Calculated properties

orthorhombic Na$_{3}$Al$_{2}$(PO$_{4}$)$_{2}$F$_{3}$ (Cmc2$_{1}$)
functional: DFT-r2SCAN
nearest neighbours (P–O): 1.53 Å
nearest neighbours (Al–F): 1.83 Å
nearest neighbours (Na–O): 2.34 Å
nearest neighbours (Na–F): 2.35 Å

hexagonal Ti$_{6}$FeSb$_{2}$ (P$\bar{6}$2m)
functional: DFT-r2SCAN
nearest neighbours (Ti–Fe): 2.44 Å
nearest neighbours (Ti–Sb): 2.82 Å

monoclinic La$_{2}$Y$_{3}$Sn$_{4}$ (P2$_{1}$/c)
functional: DFT-r2SCAN
nearest neighbours (Y–Sn): 3.07 Å
nearest neighbours (La–Sn): 3.24 Å

orthorhombic Ba$_{3}$Ag$_{2}$Zn (Pnma)
functional: DFT-r2SCAN
nearest neighbours (Ag–Zn): 2.71 Å
nearest neighbours (Ba–Zn): 3.38 Å

tetragonal TaNiIrZn (I$\bar{4}$m2)
functional: DFT-r2SCAN
nearest neighbours (Ni–Zn): 2.67 Å
nearest neighbours (Ta–Ir): 2.67 Å
nearest neighbours (Ta–Ni): 2.67 Å

tetragonal Sc$_{2}$Ni$_{9}$Zn (P4/mmm)
functional: DFT-r2SCAN
nearest neighbours (Ni–Ni): 2.47 Å
nearest neighbours (Ni–Zn): 2.47 Å
nearest neighbours (Sc–Ni): 2.58 Å

monoclinic ordered CeTa$_{0.5}$Nb$_{0.5}$N$_{3}$ (P2$_{1}$/c)
functional: DFT-r2SCAN
nearest neighbours (Nb–N): 2.07 Å
nearest neighbours (Ta–N): 2.07 Å
nearest neighbours (Ce–N): 2.31 Å

LaGa2AlS6 (C2/c)
functional: DFT-r2SCAN
nearest neighbours (Al–S): 2.22 Å
nearest neighbours (Ga–S): 2.26 Å
nearest neighbours (La–S): 2.85 Å

monoclinic Sr$_{2}$Ir$_{2}$Al$_{3}$ (C2/m)
functional: DFT-r2SCAN
nearest neighbours (Ir–Al): 2.54 Å
nearest neighbours (Sr–Ir): 3.12 Å

cubic Pa$_{3}$PuO$_{8}$ (Pm$\bar{3}$m)
functional: DFT-r2SCAN
nearest neighbours (Pa–O): 2.34 Å
nearest neighbours (Pu–O): 2.42 Å

tetragonal HfNi$_{2}$Al$_{5}$ (I4/mmm)
functional: DFT-r2SCAN
nearest neighbours (Ni–Al): 2.40 Å
nearest neighbours (Hf–Al): 2.81 Å

orthorhombic TlCeZnSe$_{3}$ (Cmcm)
functional: r²SCAN+rVV10
nearest neighbours (Zn–Se): 2.43 Å
nearest neighbours (Ce–Se): 2.96 Å
nearest neighbours (Tl–Se): 3.35 Å

rhombohedral RhCu$_{2}$Sn$_{4}$ (R$\bar{3}$m)
functional: DFT-r2SCAN
nearest neighbours (Rh–Cu): 2.60 Å
nearest neighbours (Cu–Sn): 2.65 Å
nearest neighbours (Rh–Sn): 2.71 Å

monoclinic CsOsOBr$_{4}$ (C2/m)
functional: r²SCAN+rVV10
nearest neighbours (Os–O): 1.88 Å
nearest neighbours (Os–Br): 2.48 Å
nearest neighbours (Cs–Br): 3.50 Å

monoclinic Ti$_{2}$Au$_{6}$Zn (C2/m)
functional: DFT-r2SCAN
nearest neighbours (Au–Zn): 2.73 Å
nearest neighbours (Ti–Au): 2.76 Å

rhombohedral Y$_{8}$Si$_{3}$PS$_{4}$ (R$\bar{3}$m)
functional: DFT-r2SCAN
nearest neighbours (Y–P): 2.82 Å
nearest neighbours (Y–Si): 2.82 Å
nearest neighbours (Y–S): 2.86 Å

trigonal LaMgRh$_{2}$Ga$_{2}$ (P$\bar{3}$m1)
functional: DFT-r2SCAN
nearest neighbours (Rh–Ga): 2.53 Å
nearest neighbours (Mg–Rh): 2.73 Å
nearest neighbours (La–Ga): 3.24 Å

tetragonal Sr$_{3}$Ag$_{2}$O$_{4}$Br$_{2}$ (I4/mmm)
functional: r²SCAN+rVV10
nearest neighbours (Ag–O): 2.10 Å
nearest neighbours (Sr–O): 2.66 Å
nearest neighbours (Ag–Br): 3.08 Å

CuAu14Ga (Amm2)
functional: DFT-r2SCAN
nearest neighbours (Au–Ga): 2.73 Å
nearest neighbours (Cu–Au): 2.74 Å
nearest neighbours (Au–Au): 2.84 Å

LaCrRuP2 (I-4m2, tetragonal)
functional: DFT-r2SCAN
nearest neighbours (Cr–P): 2.34 Å
nearest neighbours (Ru–P): 2.34 Å
nearest neighbours (La–P): 3.21 Å

orthorhombic SrBeHf$_{2}$N$_{4}$ (Cmcm)
functional: DFT-r2SCAN
nearest neighbours (Be–N): 1.72 Å
nearest neighbours (Hf–N): 2.17 Å
nearest neighbours (Sr–N): 2.63 Å

Mn2AgAu6 (C2/m)
functional: DFT-r2SCAN
nearest neighbours (Au–Au): 2.79 Å
nearest neighbours (Mn–Au): 2.81 Å
nearest neighbours (Ag–Au): 2.84 Å

tetragonal MgPd$_{5}$Te (P4/mmm)
functional: DFT-r2SCAN
nearest neighbours (Pd–Te): 2.66 Å
nearest neighbours (Mg–Pd): 2.78 Å
nearest neighbours (Pd–Pd): 2.78 Å

monoclinic Ba$_{3}$AgSi$_{2}$O$_{8}$ (C2/m)
functional: DFT-r2SCAN
nearest neighbours (Si–O): 1.60 Å
nearest neighbours (Ag–O): 2.13 Å
nearest neighbours (Ba–O): 2.50 Å